Computed values

## initially clean Si(100)-p(2×2) with buckled dimers after adsorption of 10.2 I atoms per nm², A = 1.18 nm² per surface cell
r2SCAN+rVV10 results
remark: a rebuilt layer, which a real surface needn't reach; this method missed its lab check on level shifts
modification-induced vacuum level shift, measured against the potential deep inside the slab: 0.21 eV

## initially bare rutile SnO2(110), after adsorbing 7.0 HF per nm², 1.29 nm² cell
rev-vdW-DF2//r2SCAN+rVV10 results
remark: sensitive to the slab's thickness
modification-induced vacuum level shift, measured against the potential deep inside the slab: 0.49 eV